DFT results

| Compound | System | Method | Remark | Soft-mode frequency along the c axis [1/cm] | Fraction of the c-axis ionic permittivity due to the soft mode |
|---|---|---|---|---|---|
| La/Al co-doped SrTiO3 perovskite (1 La replacing Sr and 1 Al replacing Ti per 4 f.u.) | lowest arrangement found, (001) film clamped to the lattice of SrRuO3, space group P1, pseudocubic axes a ≤ b | r²SCAN+rVV10 | this method missed its lab check; for one orientation of the dopants; the cell is polar, so this may be a frozen ferroelectric's response; r2SCAN+rVV10 missed a lab check of how strain shifts anatase's soft mode; omits the quantum motion that keeps real SrTiO3 non-polar | 168 | 0.14 |